Calculated properties

CoNiSi (F-43m)
functional: SevenNet-l3i5 (machine-learned potential)
Voigt–Reuss–Hill shear modulus: 12.94 GPa
Young's modulus (Voigt–Reuss–Hill average): 37.91 GPa
elastic constant C11: 190.6 GPa
elastic constant C12: 170.9 GPa
elastic constant C44: 15.58 GPa

Cs4IrPtF12 (P-3m1)
functional: PBE
formation energy: -2.2 eV/atom

L12 MnPt3 (Pm-3m)
functional: r2SCAN+rVV10
magnetic moment: 1.2 μB/atom
observed: saturation moment per atom = 1.01 μB (Cu3Au type, 0 K, ordered state)

ZrWSi4 (P2)
functional: LAK
remark: doubtful: it includes the strain energy of another functional's geometry
formation energy: -0.2 eV/atom